Computed values

With r2SCAN, we obtain for calcium cadmium aluminum oxide (CaCdAl8O14) [C2] (+1.5% [010] uniaxial strain) a lowest Γ-point phonon frequency excluding acoustic modes (imaginary reported as negative) of 103.1 cm⁻¹, a one-third of the trace of the high-frequency dielectric tensor of 2.779 and a zero-frequency electronic refractive index (directional average) of 1.667.
Calculations on TeSe2 [C2] (under uniaxial strain of -3% in the [010] direction, other dimensions fixed) with r2SCAN+D3(BJ) yield a lowest Γ-point phonon frequency excluding acoustic modes (imaginary reported as negative) of 108.0 cm⁻¹.